{"formula": "Pt4Ni4Ge3Si5", "sg": "Pm", "case": "Co substituting for Ni (next to 4 Pt and 6 Si), 1 in 8", "xc": "r²SCAN", "near-Fermi-level density of states (DOS, window half-width ≈ 0.4 eV) [states/eV per atom]": 0.254}
{"formula": "Nb2Mo2SSe7", "sg": "P3m1", "case": "substitutional Te on the Se site (site 5 of 7), 1 out of 21", "xc": "GFN1-xTB (tight binding)", "near-Fermi-level density of states (DOS, window half-width ≈ 0.4 eV) [states/eV per atom]": 0.527}
{"formula": "MnTe", "sg": "P63/mmc", "case": "neutral missing Te atom, 32 atoms/cell", "xc": "r2SCAN+rVV10", "remark": "not the ground state", "near-Fermi-level density of states (DOS, window half-width ≈ 0.4 eV) [states/eV per atom]": 0.473, "spin polarization near the Fermi level [%]": 3.11, "net spin magnetisation per cell [μB]": 68.81, "maximum local spin moment [μB]": 4.142}
{"formula": "lautite (CuAsS)", "sg": "Pnma", "case": "substitutional Zn on the Cu site, with 25% zinc", "xc": "LAK", "near-Fermi-level density of states (DOS, window half-width ≈ 0.4 eV) [states/eV per atom]": 0.095}
{"formula": "Zr2Nb3SiCN3", "sg": "Cm", "case": "neutral Nb vacancy (6-fold site), 30-atom cell", "xc": "GGA-PBEsol", "near-Fermi-level density of states (DOS, window half-width ≈ 0.4 eV) [states/eV per atom]": 0.382}
{"formula": "MoAl5", "sg": "R-3c", "case": "substitutional Ga on the Al site (next to 9 Al and 3 Mo), with 10% gallium", "xc": "r²SCAN", "near-Fermi-level density of states (DOS, window half-width ≈ 0.4 eV) [states/eV per atom]": 0.235}
{"formula": "Si4GeC3", "sg": "P-43m", "xc": "RPBE", "near-Fermi-level density of states (DOS, window half-width ≈ 0.4 eV) [states/eV per atom]": 0.116}
{"formula": "Mg5Ge", "sg": "R32", "case": "substitutional Zn on the Mg site (next to 3 Ge and 9 Mg), 1 out of 20", "xc": "GGA-PBE", "remark": "doubtful", "near-Fermi-level density of states (DOS, window half-width ≈ 0.4 eV) [states/eV per atom]": 0.450}